Calculations on the reaction O-H* + GaCl3 → O-GaCl2* + HCl (first ligand exchange) on hydroxylated wurtzite ZnO(0001), with 5.6 bridging OH per nm² (1.08 nm² cell) with r²SCAN+rVV10 (remark: the polar slab has an unscreened field) yield a Ga-O internuclear distance across the new bond in the optimized product structure of 1.77 Å. Calculations on the reaction O-H* + GaMe3 → O-GaMe2* + CH4 (GaMe3 = trimethylgallium) on OH-terminated amorphous HfO₂ (6.7 OH nm⁻²) (1.19 nm² cell) with r²SCAN+rVV10 (remark: one patch of a glass that a learned potential made) yield a length of the Ga-O bond created by the reaction, measured in the product of 1.97 Å.